First-principles data

Q: What does PBEsol ΔSCF on r2SCAN+rVV10 geometries give for an O atom (in ClMoO2; bonded to Mo, and to Cu of the surface) of the adsorbed product of the step MoO2Cl2 → MoO2Cl* + Cl* on bare Cu(110) (coverage 0.93 per nm²) (remark: its lab check passed, but had no case like this; not fully relaxed in its magnetic state; the product may have lower forms)?
A: The BE(O 1s) relative to the Fermi edge with single-line experimental calibration is 530.42 eV.

Q: What does ωB97X-D3(BJ) give for the transition state of the gas-phase ligand exchange MoH2(EtCp)2 + AlH3 → MoH3(EtCp) + AlH2(EtCp) (step 1 of 2 on the singlet surface)?
A: The molybdenum–carbon distance for the bond that the reaction cleaves is 2.19 Å, the MBO(Mo–C) for the bond broken during the reaction is 1.97, the aluminum–hydrogen distance for the bond that the reaction cleaves is 1.61 Å, the MBO(Al–H) for the bond broken during the reaction is 0.74, the distance between the Mo and H atoms that become bonded in the reaction is 2.29 Å and the bond order (Mayer) of the Mo–H bond formed on going from reactants to products is 0.20.

Task: estimate the DFT (r2SCAN) result for a Ga atom (bonded to 5 O at 1.81 to 2.20 Å) in a-In-Ga-O (cation ratio In:Ga = 1:5) (sample 5, generated by quenching, no defect introduced) (remark: such values missed their lab check; a learned potential made the glass; the sign means little, as η is near 1).
Answer: ⁷¹Ga quadrupolar coupling constant C_Q -23.2 MHz and asymmetry parameter of the nuclear quadrupole interaction 0.95

Task: estimate the r2SCAN+rVV10 result for an unsupported 6-cation-layer HfO2 (001) slab cleaved from the monoclinic P21/c phase (2×1 cell, bare, 1 La_Hf + 1 H_i per 53 Å² cell, dopants in the middle layers) (remark: not checked against measurements).
Answer: average bond-vector distortion on doping, cation layer 1 from the surface, two-face average 0.07 Å, average bond-vector distortion on doping, cation layer 2 from the surface, two-face average 0.12 Å and average bond-vector distortion on doping, cation layer 3 from the surface, two-face average 0.19 Å

Q: What does DFT (r2SCAN) give for germanium monotelluride (GeTe) (R3m) (polar rhombohedral structure, in biaxial tension in (11-20), equal strains in the plane, free along its normal) (remark: not checked against measurements; approximate; only a few wavevectors were tested)?
A: The true stress at the onset of the first instability (elastic) is 2.91 GPa and the biaxial ε_eng at instability onset is 6.5 %.

Q: What does RPBE//rev-vdW-DF2 give for the reaction Ru(C6H6)(chd)* → Ru(cyclo[CH2CHCHCHCHCH])(C6H6)* + H* on Ru(10-15) precovered with 5.9 O per nm² (1.69 nm² cell, chd: 1,3-cyclohexadiene) (remark: the barrier may be far too high, as the path may not begin at the reactant's lowest pose; the layer rearranges into a higher form than its reference, and a lower one may exist; the search may have missed a lower arrangement of the layer; the barrier may be too low, as DFT didn't follow the whole path; the clean surface's value is doubtful)?
A: The transition-state destabilization relative to the clean surface, both energies referenced to the gas (positive = less stable) is 0.80 eV.

Q: What does DFT (PBEsol) give for Mn2 on S-deficient monolayer MoS2 (freestanding, one S vacancy per 16 top S sites) (unreacted on the surface) (remark: the same calculation in r2SCAN+rVV10 missed its lab check; only one of the forms has an atom in the vacancy; the heaped form may be barely stable, or a saddle; its magnetic state differs between methods; the flat form isn't level)?
A: The E(heaped or upright) − E(flat-lying) is 2.44 eV.

Q: What does DFT (r2SCAN) give for cleavage fracture on a (111) plane decorated with Re_Co substitutional defects in cobalt disilicide (CoSi2) (Fm-3m) (fluorite-type lattice, 2.05 Re atoms per nm² or 1 per 4 surface-cell primitives, neutral cell, interplanar cut at 1.53 Å spacing, both new surfaces terminated by Si, initial state with Re inside the crystal)?
A: The partial charge on rhenium from Bader analysis is -1.27 e, the d_min(Re-Si) is 2.463 Å and the dilation normal to the plane of the sheet is 0.16 Å.

Q: What does PBE0-D3(BJ)//ωB97X-D3(BJ) give for the gas-phase ligand exchange MoO2(acac)2 + BCl3 → MoO2(acac)Cl + BCl2OC(CH3)(CHC(CH3)(O)) (acac: acetylacetonate) (remark: not checked against measurements)?
A: The enthalpy change from reactants to products at 298 K is -87.2 kJ mol⁻¹.

Task: estimate the HSE06 ΔSCF on r2SCAN geometries result for an oxygen self-interstitial next to yttrium-site germanium in bixbyite yttrium(III) oxide (charge +1, on the Y site with 6 O at 2.25 to 2.33 Å, atom: Y with 7 O at 2.18 to 2.69 Å, 2.7 Å from the defect) (remark: such values missed their lab check, which had only other elements).
Answer: Y 3d core-level shift relative to the same site in the perfect crystal 0.29 eV and Y 3d BE shift referenced to the mean over Y sites in the pristine host 0.27 eV

Q: What does transition-state theory with Eckart tunneling on ωB97M-V//ωB97X-D3(BJ) give for the gas-phase silylation Hf(N(CH3)2)3Cp + SiH4 → Hf(N(CH3)2)3(SiH3) + CpH (remark: not checked against measurements)?
A: The common logarithm of the limiting high-pressure reaction probability per collision at 100 °C is -39.3, the common logarithm of the limiting high-pressure reaction probability per collision at 200 °C is -31.9, the common logarithm of the limiting high-pressure reaction probability per collision at 300 °C is -27.0 and the common logarithm of the limiting high-pressure reaction probability per collision at 400 °C is -23.6.

Task: estimate the HISS + one-dimensional multiphonon theory with HSE06 coupling result for the molybdenum interstitial in alpha-aluminium oxide (R-3c) (total magnetic moment 1 μB for q = -1 and 0 μB for q = -2) (remark: one charge is never the lowest (negative U); such values missed their lab check badly, and real capture can be far faster).
Answer: direct multiphonon electron capture cross-section at 300 K, charge state -1 1.1e-18 cm²